First-principles data

formula, symmetry, system, theory, result
rhombohedral Mn₂Ni₃Ge, "R3̄m, #166", "neutral nickel on the germanium site, 24-atom simulation cell", DFT-r2SCAN, D(E) averaged from about 0.4 eV below to about 0.4 eV above EF 0.641 states/eV per atom; degree of spin polarisation around EF -33.35 %; total magnetization of the cell 37.26 Bohr magnetons; maximum spin magnetic moment on a single atom 4.036 Bohr magnetons
fluorite-type PtSn₂, -, "aluminum dopant on a tin site, 1 of 16 replaced", DFT-r2SCAN, D(E) averaged from about 0.4 eV below to about 0.4 eV above EF 0.309 states/eV per atom